Simulation summary

We ran rev-vdW-DF2//r2SCAN+rVV10 on the etch step *MoF4 + *F → MoF5(g) (the Mo is an adatom, and takes F from the terrace) on Mo(110) whose terrace holds 8.0 F atoms per nm² (surface area of 1.12 nm² per cell) (remark: not checked against measurements; its electronic state is in doubt; the open-shell product is less sure) and found that its ΔEr for forming the separated products is 3.79 eV.

We ran rev-vdW-DF2//r2SCAN+rVV10 on the reaction Et2S2 → C2H5S* + C2H5S* (Et2S2 = diethyl disulfide) on bare (0001) face of ruthenium (A = 1.01 nm² per cell) (remark: not checked against measurements) and found that its reaction energy from the separated reactants to the adsorbed products, with the surface annealed is -4.71 eV.

When the reaction O-H* + O-BCl2* → (O)2BCl* + HCl (later ligand exchange; following O-H* + BCl3 → O-BCl2* + HCl; the grafted B is bonded to one O of the surface) on α-cristobalite SiO₂(101) surface with a single-silanol density of 4.9 nm⁻² (A = 1.63 nm² per surface cell) is calculated with HSE06-D3(BJ)//r2SCAN+rVV10 (remark: not checked against measurements), the ΔE to the non-interacting products (reaction energy) is 0.53 eV, the ΔE_rxn (adsorbed products, before desorption) is 0.14 eV and the ΔE_des of the gaseous product is 0.38 eV.

When the reaction Rh(EtCp)* → Rh(cyclo[C(CHCH3)CHCHCHCH])* + H* on Rh(111) is calculated with rev-vdW-DF2 (remark: this method puts whole depositions too far uphill), the surface reaction energy ΔE, each adsorbate in its own cell is -0.28 eV.